## the gas-phase dissociation MoO2H(iPr-amd)⁻ → Mo(O)H(iPr-amd) + O⁻, iPr-amd: N,N'-diisopropylacetamidinato
ωB97M-V//ωB97X-D3(BJ) results
remark: not checked against measurements; a ground state's spin is unsure
dissociation energy (T = 0 K): 5.73 eV

## BCl2(NC4H8)⁻(g) → BCl(NC4H8)⁻(g) + Cl(g), ligand: pyrrolidino
ωB97M-V//ωB97X-D3(BJ) results
remark: not checked against measurements; the ion is at best metastable; a dipole-bound anion wouldn't show in this basis
dissociation energy (T = 0 K): 3.95 eV

## gas-phase dissociation W(CO)5(CNMe)⁻ (in loosely held pieces) → W(CO)5 + CNMe⁻ (as loosely held pieces), CNMe: methyl isocyanide
ωB97M-V//ωB97X-D3(BJ) results
remark: not checked against measurements
dissociation energy (T = 0 K): 2.64 eV

## gas-phase dissociation Pt(vtms)(CO)2⁺ → Pt(CO)2⁺ + SiMe3(vinyl), vtms: vinyltrimethylsilane
ωB97M-V//ωB97X-D3(BJ) results
remark: not checked against measurements; far from the other functionals
dissociation energy (T = 0 K): 2.02 eV

## the gas-phase dissociation MoCl5(OSiMe3)⁻ → MoCl5 + OSiMe3⁻
ωB97M-V//ωB97X-D3(BJ) results
remark: not checked against measurements; far from the other functionals
dissociation energy (T = 0 K): 4.18 eV

## the gas-phase dissociation TaCl5(NCMe)⁻ → TaCl4(NCMe)⁻ (rearranged) + Cl, NCMe: acetonitrile
ωB97M-V//ωB97X-D3(BJ) results
remark: not checked against measurements; the ion may have a lower form
dissociation energy (T = 0 K): 3.06 eV

## gas-phase dissociation Co(acac)(C2H4)⁺ → Co(acac)⁺ + C2H4, acac: acetylacetonato
ωB97M-V//ωB97X-D3(BJ) results
remark: not checked against measurements
dissociation energy (T = 0 K): 1.68 eV

## gas-phase dissociation Hf(NHMe)(NMe2)3⁻ → Hf(NHMe)(NMe2)2 + NMe2⁻
ωB97M-V//ωB97X-D3(BJ) results
remark: not checked against measurements; the ion is at best metastable
dissociation energy (T = 0 K): 2.91 eV

## gas-phase dissociation MoO2(NH2)(iPr-amd)⁺ → MoO(NH2)(iPr-amd) + O⁺, iPr-amd: N,N'-diisopropylacetamidinato
ωB97M-V//ωB97X-D3(BJ) results
remark: not checked against measurements
dissociation energy (T = 0 K): 11.57 eV

## the gas-phase dissociation ScCl3(NMe3)⁺ (in loosely held pieces) → ScCl3 + NMe3⁺
ωB97M-V//ωB97X-D3(BJ) results
remark: not checked against measurements
dissociation energy (T = 0 K): 0.35 eV

## the gas-phase dissociation Bi(NMe2)2⁺ → Bi(NMe2) + NMe2⁺ (rearranged)
ωB97M-V//ωB97X-D3(BJ) results
remark: not checked against measurements; a ground state's spin is unsure
dissociation energy (T = 0 K): 0.98 eV

## the gas-phase dissociation ScH(tBu)2⁺ → ScH(tBu) + tBu⁺
ωB97M-V//ωB97X-D3(BJ) results
remark: not checked against measurements
dissociation energy (T = 0 K): 2.49 eV

## gas-phase dissociation SeMe(OtBu)⁺ → SeMe + OtBu⁺ (rearranged)
ωB97M-V//ωB97X-D3(BJ) results
remark: not checked against measurements
dissociation energy (T = 0 K): 0.39 eV

## gas-phase dissociation CrCp(CO)(NO)⁻ → Cr(CO)(NO) + Cp⁻
ωB97M-V//ωB97X-D3(BJ) results
remark: not checked against measurements; spin-contaminated
dissociation energy (T = 0 K): 2.84 eV

## the gas-phase dissociation CoCp(C2Me2)⁺ → Co(C2Me2) + Cp⁺, C2Me2: 2-butyne
ωB97M-V//ωB97X-D3(BJ) results
remark: not checked against measurements; a ground state's spin is unsure
dissociation energy (T = 0 K): 5.94 eV

## gas-phase dissociation VPhCl3⁺ → VCl3 + Ph⁺
ωB97M-V//ωB97X-D3(BJ) results
remark: not checked against measurements
dissociation energy (T = 0 K): 1.60 eV

## the gas-phase dissociation Se(NH2)(OtBu)⁻ → Se(OtBu) + NH2⁻
ωB97M-V//ωB97X-D3(BJ) results
remark: not checked against measurements
dissociation energy (T = 0 K): 2.11 eV

## gas-phase dissociation AsH(NEtMe)2⁺ → AsH(NEtMe)⁺ + NEtMe
ωB97M-V//ωB97X-D3(BJ) results
remark: not checked against measurements
dissociation energy (T = 0 K): 1.67 eV

## gas-phase dissociation Co(acac)(C2H4)⁻ → Co(acac)⁻ + C2H4, acac: acetylacetonato
ωB97M-V//ωB97X-D3(BJ) results
remark: not checked against measurements
dissociation energy (T = 0 K): 1.46 eV

## gas-phase dissociation TaCl3(OiPr)2⁺ → TaCl3(OiPr) + OiPr⁺ (rearranged)
ωB97M-V//ωB97X-D3(BJ) results
remark: not checked against measurements
dissociation energy (T = 0 K): 0.66 eV

## gas-phase dissociation AsMe2(SMe)⁺ → AsMe2 + SMe⁺ (rearranged)
ωB97M-V//ωB97X-D3(BJ) results
remark: not checked against measurements
dissociation energy (T = 0 K): 2.51 eV